Simulation summary

- MnFeF6 [C2/c]: HSE06 calculated band gap 3.1 eV